RbK3Si8 (P6/mmm) | r²SCAN | density: 2.31 g cm⁻³ | energy above the lowest-energy combination of other phases: 124 meV atom⁻¹ | crystal binding energy relative to isolated atoms: 3.35 eV/atom | total DOS at the Fermi energy: 0.41 per eV per atom
Fe6GeTe6S2 (C222) | r²SCAN | density: 5.26 g cm⁻³ | crystal binding energy relative to isolated atoms: 3.64 eV/atom | total DOS at the Fermi energy: 0.057 per eV per atom
Sr8BiSb3Se2 (C2) | r2SCAN+rVV10 | density: 5.03 g cm⁻³ | energy above the lowest-energy combination of other phases: 13 meV atom⁻¹ | crystal binding energy relative to isolated atoms: 3.82 eV/atom
Sc6O4Se5 (C2/m) | r2SCAN+rVV10 | density: 4.65 g cm⁻³ | energy above the lowest-energy combination of other phases: 43 meV atom⁻¹ | crystal binding energy relative to isolated atoms: 6.14 eV/atom
NaNbO3 (R3c) | r²SCAN | density: 4.55 g cm⁻³ | energy above the lowest-energy combination of other phases: -51 meV atom⁻¹ | crystal binding energy relative to isolated atoms: 5.95 eV/atom; vs experimental value: NaNbO3 (orthorhombic, Pbcm): density = 4.55 g/cm³
LiAl2NbN4 (P2/m) | r²SCAN | density: 4.80 g cm⁻³ | energy above the lowest-energy combination of other phases: 220 meV atom⁻¹ | crystal binding energy relative to isolated atoms: 5.46 eV/atom | total DOS at the Fermi energy: 0.04 per eV per atom
scandium aluminate (ScAlO3) (R3c) | r²SCAN | density: 4.08 g cm⁻³ | energy above the lowest-energy combination of other phases: 55 meV atom⁻¹ | crystal binding energy relative to isolated atoms: 6.76 eV/atom; vs experimental value: ScAlO3 (perovskite, Pnma): density = 4.28 g/cm³
Sc4Be3Si5 (P-6m2) | r²SCAN | density: 3.12 g cm⁻³ | energy above the lowest-energy combination of other phases: 6 meV atom⁻¹ | crystal binding energy relative to isolated atoms: 4.86 eV/atom | total DOS at the Fermi energy: 0.30 per eV per atom
In(TeO3)Br (Pmn21) | r²SCAN | density: 4.67 g cm⁻³ | energy above the lowest-energy combination of other phases: 12 meV atom⁻¹ | crystal binding energy relative to isolated atoms: 3.72 eV/atom
BaMg4Cd2 (P42/mnm) | r²SCAN | density: 4.05 g cm⁻³ | energy above the lowest-energy combination of other phases: 15 meV atom⁻¹ | crystal binding energy relative to isolated atoms: 1.76 eV/atom | total DOS at the Fermi energy: 0.52 per eV per atom
CdBeS2 (I-42d) | r2SCAN+rVV10 | density: 4.09 g cm⁻³ | energy above the lowest-energy combination of other phases: 29 meV atom⁻¹ | crystal binding energy relative to isolated atoms: 3.82 eV/atom
ZnBeS2 (I-42d) | r2SCAN+rVV10 | density: 3.45 g cm⁻³ | energy above the lowest-energy combination of other phases: 11 meV atom⁻¹ | crystal binding energy relative to isolated atoms: 4.03 eV/atom